Calculated properties

| crystal | space group | case | functional | remark | result |
|---|---|---|---|---|---|
| ScAl2CNO | No. 166 | +3% uniaxial strain along [11-20] | PBEsol | - | volume per atom 11.2 Å³/atom |
| HfNbC2 | No. 160 | - | TM | - | volume per atom 12.0 Å³/atom |
| Rb5CuSb2 | No. 166 | - | PET-OMat-S+D3(BJ) (machine-learned potential) | - | volume per atom 38.7 Å³/atom |
| TaNiGe | No. 187 | - | MACE-MPA-0 (machine-learned potential) | without LO-TO splitting | top zone-centre optical mode 292 cm-1 |
| Ba2SrMn2O8 | No. 166 | +1.5% biaxial strain in the (0001) plane | HSE06 | - | volume per atom 15.4 Å³/atom |
| InGaO3 II | - | - | PBEsol | - | bulk modulus 186 GPa |
| Mg2Zn3CdSe2Te4 | C2 | - | SCAN | - | calculated VBM–CBM gap 1.53 eV |
| ordered IrNiGe0.5Si0.5 | No. 99 | - | MACE-MPA-0 (machine-learned potential) | without LO-TO splitting | top zone-centre optical mode 375 cm-1 |
| rock-salt BaO | - | - | SevenNet-l3i5 (machine-learned potential) | - | volume per atom 22.1 Å³/atom |
| BaSr2O3 | No. 71 | - | HSE06 | - | a 3.721 angstrom; b lattice parameter 5.293 angstrom; unit-cell parameter c 11.24 angstrom; calculated density 5.406 g/cm³; mean nearest-neighbour distance 2.575 angstrom |
| ordered In0.4Al0.6N | No. 166 | - | MGGAC | - | calculated VBM–CBM gap 3.33 eV |
| Sc2PdAu | No. 123 | - | HSE06 | - | density of states N(E) averaged over approximately E_F ± 0.2 eV 0.513 states/eV per atom; mean magnitude of the group velocity on the Fermi surface 7.100 10⁵ m/s; Voigt–Reuss–Hill shear modulus 42.64 GPa; Young's modulus E in the Hill approximation 113.9 GPa; second-order elastic constant C11 172.8 GPa; second-order elastic constant C12 82.76 GPa |
| BeZnTe2 | Pmn21 | -1.2% uniaxial strain along [001] | HSE06 | - | calculated VBM–CBM gap 2.62 eV |
| InAl2NP2 | No. 44 | at 4 GPa | HSE06 | - | calculated minimum direct band gap 1.929 eV |
| SrCa2Te3 | No. 164 | - | PBEsol | without LO-TO splitting | top zone-centre optical mode 215 cm-1 |
| NaScSSe | No. 156 | - | r2SCAN | doubtful | hole effective mass m_h* harmonically averaged over directions 0.486 m0 |